Task: estimate the ωB97M-V//ωB97X-D3(BJ) result for the gas-phase dissociation SiCl3(OSiMe3)⁻ → SiCl3⁻ + OSiMe3 (remark: not checked against measurements).
Answer: E$_{diss}$ at 0 K 3.22 eV

Task: estimate the PBEsol result for Ti migration by the interstitial mechanism in HfO2 [Pca21] (path: the lowest for long-range travel along one line, charge +2) (remark: depends on the cell's size; a change of spin could lower the barrier; not checked against measurements).
Answer: barrier height for migration 2.75 eV and volume of migration, defined as +∂E$_{m}$/∂p -1.4 Å3

Task: estimate the r²SCAN+rVV10 result for planar-constrained hexagonal h-GaN with 12.5% of the cations replaced by Ca and 12.5% by Si (zero stress, one Ga$_{36}$Ca$_{6}$Si$_{6}$N$_{48}$ special quasirandom structure (SQS)).
Answer: mean Bader charge on Ga atoms 1.68 e, mean Bader charge on Si atoms 3.10 e, mean Bader charge on Ca atoms 1.43 e and mean Bader charge on N atoms -1.82 e

Q: What does HSE06 on r²SCAN geometries give for an O atom (bonded to 2 In, 1 Ga and 1 Zn at 2.00 to 2.23 Å) in amorphous InGaZnO_x (In/Ga/Zn molar ratio 4/2/3) (defect-free, melt-quenched sample 2) (remark: such values missed their lab check; a learned potential made the glass; the sign means little, as η is near 1)?
A: The ¹⁷O quadrupolar coupling constant C_Q is -2.30 MHz.

Task: estimate the r²SCAN+rVV10 result for the etch step (*Si)3SiH + HF(g) + H2O(g) → (*Si)2SiHF + *SiH + H2O(g) (HF breaking the Si-Si back bond, with H2O as the proton's relay) on Si(111) with every top Si atom bearing a single H (in-plane supercell area: 1.15 nm2).
Answer: ZPE(TS) − ZPE(adsorbed state) -0.11 eV, zero-point contribution to the energy of the transition state above the separated reactants 0.04 eV, zero-point energy correction to the co-adsorption energy of the reactant pair before reaction 0.15 eV and zero-point energy correction to the reaction energy, from separated reactants to separated products 0.04 eV

Q: What does r²SCAN + T-matrix and Boltzmann transport give for P on Sn's site in rutile SnO2 [P42/mnm] (charge +1, no free-carrier scattering, 1e20 defects/cm³, averaged over directions) (remark: this method missed its lab check on dopants that give free carriers; the defect's scattering is probably a little low)?
A: The lattice thermal conductivity κ$_{L}$ at 300 K including only the force-constant perturbation of the defect is 36.7 W/(m·K).

Task: estimate the r²SCAN result for interstitial Co in amorphous TiO$_{2}$ (charge: +3, configurational average over supercells) (remark: a learned potential made the glass; an electronic state is unsure).
Answer: Bader charge of Co at the migration saddle point 1.52 e, net spin moment at the migration saddle point 2.7 μB, NN distance of Co (migration transition state, TS) 1.81 Å and glass strain energy at the top of the migration barrier 4.63 eV

Task: estimate the r²SCAN result for an O atom (bonded to 4 In; 3.88 Å from the defect) at an O vacancy holding one H (charge -1; as H on metal; the missing O was bonded to 3 In and 1 Zn; nearest metals Ga at 1.7 Å, In at 1.7 Å, In at 2.5 Å, In at 2.9 Å and Zn at 3.2 Å) in amorphous InGaZnO_x (In/Ga/Zn molar ratio 4/1/1) (remark: such values missed their lab check; a learned potential made the glass; metals trap two of the electrons, and in HSE06 such forms are almost never as stable as charge +1).
Answer: ¹⁷O quadrupolar coupling constant C_Q -2.57 MHz and EFG asymmetry parameter η 0.57